Simulation summary

According to PBEsol+D3(BJ), Ag2AsO8PSr2 in Amm2 (remark: doubtful: it includes the strain energy of another functional's geometry) has a mixing energy relative to SrAgAsO4 and SrAgPO4 in the Cmcm structure of 3.466 meV/atom.